Q: What does r2SCAN give for an O atom (bonded to 2 Ga and 1 Zn; to 1 In, 2 Ga and 1 Zn without the defect; 3.20 Å from the defect) at interstitial H (charge +1; as a hydroxyl; nearest metals Ga at 2.6 Å, In at 2.7 Å, In at 2.7 Å, Ga at 3.0 Å and Zn at 3.4 Å) in amorphous form of InGaZnO4 (remark: not checked against measurements; a learned potential made the glass; includes a lasting rearrangement of the glass; without the cell's charged background, about 0.2 eV higher per unit of positive charge; with the core hole its sign may differ)?
A: The initial-state O 1s binding-energy shift (relative to its element's mean in the defect-free film) is 0.23 eV and the initial-state O 1s binding-energy shift (relative to the same atom without the defect) is -0.59 eV.

Task: estimate the r²SCAN-D4/SMD//B3LYP-D4 result for Si-O bond breaking by OH⁻(aq) in SiO2 modeled as a Si(OH)2F-OSiH3 cluster (6 further explicit waters, etchant at 1 mol/L, an alternative to the lowest path found, associative path) (remark: this method missed its lab check).
Answer: Gibbs energy barrier at 25 °C (largest rise from the reactants or any minimum reached first) 53.6 kJ/mol

Task: estimate the harmonic transition-state theory on r²SCAN+rVV10//rev-vdW-DF2 result for the reaction ScHCp2* → ScCp2* + H* on Al/Sc-terminated Al3Sc(111) (remark: the same calculation in rev-vdW-DF2 missed its lab check on barriers; an adsorbate's ring lies on the surface, and has nearly left its metal).
Answer: log10 of the forward rate constant in s⁻¹ (200 °C) 11.7, log10 of the forward rate constant in s⁻¹ (300 °C) 12.0 and log10 of the forward rate constant in s⁻¹ (400 °C) 12.2

Q: What does LAK on r²SCAN geometries give for a Ga atom (neighbours O at 1.81, 1.82, 1.86 and 1.92 Å; nearest metal Ga at 2.76 Å; 2.17 Å from the defect) at an O vacancy (charge +2; the missing O was bonded to 1 In and 2 Ga; nearest metals Ga at 2.2 Å, In at 2.3 Å, Ga at 2.7 Å, Ga at 2.9 Å and Ga at 3.3 Å) in amorphous In-Ga oxide (In:Ga = 1:5) (remark: such values missed their lab check; a learned potential made the glass; the sign means little, as η is near 1)?
A: The quadrupole coupling C_Q of ⁷¹Ga is 21.4 MHz and the field-gradient asymmetry η is 0.98.

Q: What does r²SCAN on r²SCAN+rVV10 geometries give for a surface Cl atom (bonded to Ga of the adsorbate; 0.7 Å below the adsorbate-free surface's top heavy atom) beside reacted GaMe3 (split into C2H6ClGa (with Cl from the slab, on Cl) and CH3 (on Ge)) on dimerized (100) surface of Si0.5Ge0.5 with (2×1) periodicity and one chlorine atom adsorbed on each dimer atom (coverage 0.82 per nm²) (remark: one random arrangement of the alloy; other products may be lower)?
A: The Bader charge of Cl (ground state) is -0.67 e and the Bader charge of Cl (with the core hole, counting its charge) is 0.00 e.

Task: estimate the HSE06 result for Al-site Cr (Cr(Al)) in AlN (aluminum nitride) (charge 0, spin 3/2, about Cs symmetry, nucleus: Al with 4 N at 1.89 to 1.90 Å, 3.11 Å from the atom with the most spin, mean of 2 alike).
Answer: quadrupole coupling eQVzz/h of ²⁷Al 2.03 MHz, field-gradient asymmetry η 0.12, net spin on the atom (in its Voronoi cell) 0.007 electrons, net s spin on the atom (in its PAW sphere) 0.002 electrons, net p spin on the atom (in its PAW sphere) 0.003 electrons and net d spin on the atom (in its PAW sphere) 0.001 electrons

Task: estimate the HSE06 result for S on O's site next to a vacancy of O in monoclinic HfO2 (P21/c) (on the O site with 3 Hf neighbours at a mean 2.08 Å and the O site with 3 Hf neighbours at a mean 2.08 Å, net spin 0 μB at charge 0 and 1 μB at charge -1, in a metastable form at charge 0) (remark: one charge is never the lowest (negative U); from an extrapolated curve; such values missed their lab check).
Answer: relaxation energy (charge -1, from the geometry of charge 0) 0.77 eV and Huang Rhys factor (charge -1, from the geometry of charge 0) 24

Task: estimate the ωB97X-D3(BJ) result for the reactant complex of the gas-phase protolysis NbBr5 + (CH3)2NNH2 → Nb(CH3N(CH3)NH)Br4 + HBr (singlet).
Answer: entropy at 298 K and 1 bar relative to the separated reactants -176.6 J/(mol K) and total Hirshfeld charge on the first reactant's atoms -0.19 e